DFT results

- rhombohedral thallium lead iodide (TlPbI3) (R-3): HSE06 ΔE_f -0.81 eV per atom
- V2Cr3 (I4/mmm): LDA ΔE_f -0.09 eV per atom
- monoclinic ordered Cd0.5Hg0.5Sb2S4 (C2/m): BEEF-vdW ΔE_f -0.33 eV per atom
- monoclinic ordered In0.5Ga0.5Se0.75S0.25 (Pm): r2SCAN ΔE_f -0.56 eV per atom
- tetragonal beryllium silver lead selenide (BeAg2PbSe4) (I-4): PBEsol ΔE_f -0.25 eV per atom
- rhombohedral Mg2PI (R3m): RPA@r²SCAN ΔE_f -0.95 eV per atom
- tetragonal SiC (P-4m2): optPBE-vdW ΔE_f 0.56 eV per atom [experiment: SiC (β, cubic, F-43m): formation enthalpy = -65.3 kJ/mol (298 K)]
- rhombohedral CaGeIn4O8 (R3m): PBEsol+D3(BJ) (remark: doubtful: it includes the strain energy of another functional's geometry) ΔE_f -1.81 eV per atom
- monoclinic ordered MgMo0.5W0.5Se4 (C2): rVV10 ΔE_f -0.44 eV per atom
- tetragonal Fr2K2OI2 (I4/mmm): r²SCAN+D3(BJ)-ATM ΔE_f -1.63 eV per atom
- monoclinic InGa2BP4 (Pm): PBEsol ΔE_f -0.15 eV per atom
- monoclinic ordered Cs0.2K0.8F (C2/m): PBEsol+D3(BJ) ΔE_f -3.05 eV per atom